SevenNet-l3i5 (machine-learned potential) run on monoclinic Cu₅AuAgIn₅ (Cm) finished: Hill shear modulus = 17.86 GPa, Young's modulus E in the Hill approximation = 49.50 GPa, ν_H = 0.386, longitudinal sound velocity v_l (polycrystalline) = 3.343 km/s, transverse wave speed c_T in a polycrystalline solid = 1.441 km/s, Debye characteristic temperature from elastic data = 180.8 K
DFT (r2SCAN) run on monoclinic RuNiCo₄ (C2/m), constrained to the RuIrCo₄ lattice finished: electronic DOS in a window of about ±0.2 eV centered on the Fermi energy = 0.891 states/eV per atom, degree of spin polarisation around E_F = -58.35 %, maximum local spin moment = 2.134 Bohr magnetons
rigid-ion Morse (force field) run on B1 BaO, +3% shear deformation between [001] and [110] finished: strain energy per atom = 1.001 meV per atom, σ_shear = 0.514 GPa
hybrid DFT (HSE06) run on TiNbGa2As2 (P4mm) finished: calculated electronic band gap = 0.0 eV
hybrid DFT (HSE06) run on monoclinic TaMnSe₅ (P2₁/m) (remark: not the ground state) finished: magnetic moment per atom = 0.6 μ_B/atom
PET-OMat-S (machine-learned potential) run on tetragonal ScTiPd₆ (P4/mmm), (001)-plane biaxial strain: -1% finished: strain energy per atom = 2.113 meV per atom, average in-plane normal stress (+ tensile, − compressive) = -2.224 GPa
rSCAN run on cubic RhGe₂ (Fm3̄m) finished: electronic DOS in a window of about ±0.2 eV centered on the Fermi energy = 0.381 states/eV per atom, mean Fermi speed = 7.889 10⁵ m/s
hybrid DFT (HSE06) run on MgO2 (Pa-3) finished: m_e* = 1.59 mₑ
MACE-MPA-0 (machine-learned potential) run on Ta2MoPd9 (P4/mmm), +1.2% biaxial strain in the (001) plane finished: strain energy per atom = 3.822 meV per atom, average in-plane normal stress (+ tensile, − compressive) = 3.171 GPa
HISS run on hexagonal SrNiO₃ (P6₃/mmc), under uniaxial strain of +3% in the [11̄00] direction, other dimensions fixed (remark: doubtful) finished: hole effective mass (harmonic mean over directions) = 1.888 mₑ
PET-OMat-S (machine-learned potential) run on monoclinic Ru₂MoAl₇Co (Cm) finished: E_f = -0.4 eV atom⁻¹
DFT-PBEsol run on rhombohedral KYCl₂Br₂ (R3m) finished: average volume per atom = 30 Å³/atom
DFT (LDA) run on monoclinic ordered In₀.₆₂₅Ga₀.₃₇₅Te (Pm), (001)-plane biaxial strain: +1% finished: average volume per atom = 28 Å³/atom
DFT (LDA) run on trigonal Na₂MnF₆ (P3̄1m), (0001)-layered antiferromagnetic order (remark: doubtful: it includes the strain energy of another functional's geometry) finished: energy referenced to the solution from a ferromagnetic initial guess = 0.47 meV per Mn atom
hybrid DFT (HSE06) run on hexagonal In₃AuAl₃Ge₂ (P6̄2m), (101̄0)-plane biaxial strain: +2.4% finished: electronic DOS in a window of about ±0.2 eV centered on the Fermi energy = 0.341 states/eV per atom, average in-plane normal stress (+ tensile, − compressive) = 2.511 GPa
DFT (LDA) run on tetragonal Ga₂Te₅ (I4/m), under uniaxial strain of +3% in the [100] direction, other dimensions fixed (remark: doubtful) finished: m_e* = 0.19 mₑ